Simulation summary

Task: estimate the r²SCAN with HSE06 band edges result for c-BN(110) covered by MgIn (remark: this method failed its lab check).
Answer: electron injection barrier 2.19 eV and hole injection barrier 3.59 eV

Task: estimate the r²SCAN+rVV10 result for t-ZrO<sub>2</sub>(100) with a tetragonal TiAl<sub>3</sub>(112) overlayer.
Answer: smallest cross-interface atomic separation 1.95 Å and interface dipole Δ 1.59 eV

Task: estimate the r²SCAN+rVV10 result for tetragonal Cu<sub>2</sub>ZnGeSe<sub>4</sub>(101) with a rhombohedral GeTe(11-20) overlayer.
Answer: interface separation energy 0.62 J/m², smallest cross-interface atomic separation 2.41 Å and interface dipole Δ -0.45 eV

Task: estimate the r²SCAN+rVV10 with HSE06 band edges result for cubic La<sub>2</sub>O<sub>3</sub>(110) on chalcopyrite MgGeAs<sub>2</sub>(110).
Answer: ΔE<sub>v</sub> (La<sub>2</sub>O<sub>3</sub> relative to MgGeAs<sub>2</sub>) -2.63 eV and ΔE<sub>c</sub> (La<sub>2</sub>O<sub>3</sub> relative to MgGeAs<sub>2</sub>) 0.77 eV

Q: What does r2SCAN meta-GGA give for the Al<sub>2</sub>O<sub>3</sub>/Ag<sub>3</sub>Sb interface (remark: a learned potential made the glass)?
A: The vacuum work function of the separated metal slab is 4.292 eV and the unrelaxed W<sub>ad</sub> is 0.426 J/m².

Q: What does r²SCAN+rVV10 with HSE06 band edges give for t-HfO<sub>2</sub>(001) on tetragonal AgTaF<sub>6</sub>(001)?
A: The ΔE<sub>v</sub> (HfO<sub>2</sub> relative to AgTaF<sub>6</sub>) is 0.09 eV and the ΔE<sub>c</sub> (HfO<sub>2</sub> relative to AgTaF<sub>6</sub>) is 1.19 eV.

Q: What does r²SCAN+rVV10 give for monoclinic Ba<sub>2</sub>TiO<sub>4</sub>(001) with a monoclinic YTaO<sub>4</sub>(11-1) overlayer?
A: The interface separation energy is 0.85 J/m², the smallest cross-interface atomic separation is 2.16 Å and the interface dipole Δ is 1.61 eV.

Task: estimate the a dielectric-dependent hybrid + spin-orbit coupling result for the interface of PbTi<sub>0.75</sub>Sn<sub>0.25</sub>O<sub>3</sub> with BaTi<sub>0.25</sub>Zr<sub>0.75</sub>O<sub>3</sub> on BaSn<sub>0.5</sub>Ti<sub>0.5</sub>O<sub>3</sub>(001) (remark: this method failed a lab check: barrier for electrons).
Answer: ΔE<sub>c</sub> (BaTi0.25Zr0.75O3 relative to PbTi0.75Sn0.25O3) 0.614 eV

Task: estimate the r²SCAN+rVV10 result for orthorhombic InBr(010) with a CsCl-type HoRh(110) overlayer (remark: this method failed a lab check: work of separation).
Answer: interface separation energy 1.38 J/m²

Q: What does r²SCAN+rVV10 with HSE06 band edges give for orthorhombic SiS<sub>2</sub>(010) on monoclinic InGa<sub>3</sub>N<sub>4</sub>(010) [wurtzite (11-20)]?
A: The ΔE<sub>v</sub> (SiS<sub>2</sub> relative to InGa<sub>3</sub>N<sub>4</sub>) is -1.58 eV and the ΔE<sub>c</sub> (SiS<sub>2</sub> relative to InGa<sub>3</sub>N<sub>4</sub>) is 0.11 eV.

Q: What does r²SCAN with hybrid band edges give for amorphous BaCaO2 on GaN (remark: a learned potential made the glass)?
A: The valence band offset (VBO, barrier for holes) is -0.268 eV.

Task: estimate the r²SCAN with HSE06 band edges result for the ZrO<sub>2</sub>/CoPt interface (remark: a learned potential made the glass; doubtful).
Answer: hole injection barrier 3.101 eV

Q: What does HSE06 with r²SCAN's spin-orbit shift give for 1L-InSe/1L-SiH?
A: The calculated E<sub>g</sub>(SiH) is 2.907 eV and the calculated E<sub>g</sub>(InSe) is 2.388 eV.

Q: What does r²SCAN with HSE06 band edges give for AlSb(110) covered by Na (remark: this method failed a lab check: a barrier's change between two contacts on one III–V crystal; this method failed a lab check: a barrier's change between two nitrides or other such compounds on Si or Ge)?
A: The electron injection barrier is 0.66 eV and the hole injection barrier is 0.91 eV.

Q: What does r²SCAN+rVV10 give for CuZn(110)/V-terminated VB<sub>2</sub>(0001)?
A: The work of interfacial separation per unit area is 4.11 J/m², the adhesion energy W<sub>ad</sub> (capped at twice the metal's surface energy) is 3.23 J/m², the Young's contact angle is 0 degrees and the interface spacing is 2.08 Å.

Q: What does r²SCAN+rVV10 with HSE06 band edges give for Rh(111) on CuAlO2(01−12) (delafossite structure)?
A: The electron injection barrier is 1.89 eV.

Q: What does r²SCAN with hybrid band edges give for the Si<sub>0.2</sub>Hf<sub>0.8</sub>O<sub>2</sub>–4H-SiC interface (remark: a learned potential made the glass; this method failed a lab check: barrier for electrons)?
A: The conduction band offset (CBO, barrier for electrons) is 1.254 eV.

Q: What does r²SCAN+rVV10 give for Cr(110)/MgF<sub>2</sub>(100) (remark: this method failed a lab check: a work of adhesion's change between two substrates)?
A: The work of interfacial separation per unit area is 0.70 J/m², the adhesion energy W<sub>ad</sub> (capped at twice the metal's surface energy) is 0.70 J/m² and the Young's contact angle is 141 degrees.

Q: What does r2SCAN meta-GGA give for S substituting for Si at the CoSi<sub>2</sub>(110)/Si(110) interface (1.59×10¹⁴ per cm²) (remark: the contact is strongly strained; an idealized interface; this method failed its lab check)?
A: The energy on the Si site in the first atomic layer of CoSi<sub>2</sub> relative to the main interface site is 0.34 eV, the energy difference ΔE (Si site in the bulk-like region of CoSi<sub>2</sub> minus main interfacial site) is 0.74 eV and the energy difference ΔE (Co site in the bulk-like region of CoSi<sub>2</sub> minus main interfacial site) is 0.64 eV.

Q: What does r²SCAN+rVV10 give for orthorhombic AlInN<sub>2</sub>(100) [wurtzite (11-20)] with a rhombohedral Bi(0001) overlayer?
A: The smallest cross-interface atomic separation is 2.27 Å and the interface dipole Δ is 0.17 eV.

Q: What does r²SCAN+rVV10 give for 1L-GeSe/1L-SnS<sub>2</sub> (remark: unreliable, as it has next to no gap)?
A: The interface binding energy is 16.98 meV Å⁻², the interlayer separation is 3.273 Å and the interface dipole Δ is -0.406 eV.

Task: estimate the a dielectric-dependent hybrid + spin-orbit coupling result for KTa0.75Nb0.25O3/K0.5Na0.5TaO3 on K0.5Na0.5TaO3(001) (remark: this method failed a lab check: barrier for electrons).
Answer: ΔE<sub>c</sub> (K<sub>0.5</sub>Na<sub>0.5</sub>TaO<sub>3</sub> relative to KTa<sub>0.75</sub>Nb<sub>0.25</sub>O<sub>3</sub>) 0.382 eV

Task: estimate the r²SCAN+rVV10 with HSE06 band edges result for the pyrite-type PdAs<sub>2</sub>(100)/cubic GaP(100) interface (remark: this method failed a lab check: a barrier's change between two metals on one substrate).
Answer: electron injection barrier 1.44 eV and hole injection barrier 0.77 eV

Task: estimate the r²SCAN with HSE06 band edges result for CdSe(0001) covered by Er<sub>3</sub>Si<sub>5</sub> (remark: this method failed a lab check: a barrier's change between two contacts on one III–V crystal; this method failed a lab check: a barrier's change between two nitrides or other such compounds on Si or Ge; 4f levels left out).
Answer: electron injection barrier 0.21 eV and hole injection barrier 1.21 eV

Task: estimate the r²SCAN+rVV10 result for tetragonal InGaP<sub>2</sub>(001) [zincblende (100)] with a hexagonal YSi<sub>2</sub>(10-10) overlayer (remark: this method failed a lab check: work of separation).
Answer: interface separation energy 1.68 J/m²

Q: What does r²SCAN+rVV10 give for cubic RuAl(111) with a cubic SrF<sub>2</sub>(111) overlayer (remark: an idealized interface; this method failed its lab check)?
A: The inverse interfacial capacitance density at fixed ionic positions is -1.3 m²/F and the EOT adder in the frozen-ion approximation is -0.5 Å.

Task: estimate the r2SCAN meta-GGA result for crystalline Ti3Mo on amorphous ZrO2 with 7 O/nm² between them (remark: a learned potential made the glass).
Answer: vacuum work function of the separated metal slab 4.271 eV and unrelaxed W<sub>ad</sub> 3.032 J/m²

Task: estimate the r2SCAN meta-GGA result for the ZrO<sub>2</sub>/CoTi interface (remark: a learned potential made the glass).
Answer: vacuum work function of the separated metal slab 3.616 eV and unrelaxed W<sub>ad</sub> 3.803 J/m²

Q: What does r²SCAN+rVV10 give for Tl(0001)/ThO<sub>2</sub>(111)?
A: The interface spacing is 2.78 Å.

Q: What does r²SCAN+rVV10 with HSE06 band edges give for trigonal CaZn<sub>2</sub>As<sub>2</sub>(10-11) on cubic PtP<sub>2</sub>(100)?
A: The ΔE<sub>v</sub> (CaZn<sub>2</sub>As<sub>2</sub> relative to PtP<sub>2</sub>) is 0.61 eV and the ΔE<sub>c</sub> (CaZn<sub>2</sub>As<sub>2</sub> relative to PtP<sub>2</sub>) is 0.07 eV.

Q: What does r²SCAN+rVV10 give for tetragonal CdZnTe<sub>2</sub>(112) [zincblende (110)] on chalcopyrite AgGaTe<sub>2</sub>(110), coincidence cell 2 (remark: not checked against measurements)?
A: The ΔE<sub>v</sub> (CdZnTe<sub>2</sub> relative to AgGaTe<sub>2</sub>) is -0.24 eV and the ΔE<sub>c</sub> (CdZnTe<sub>2</sub> relative to AgGaTe<sub>2</sub>) is 0.27 eV.

Task: estimate the r²SCAN+rVV10 result for cubic Rb<sub>2</sub>PbCl<sub>6</sub>(100) with a tetragonal MoSi<sub>2</sub>(001) overlayer.
Answer: smallest cross-interface atomic separation 2.14 Å and interface dipole Δ -0.48 eV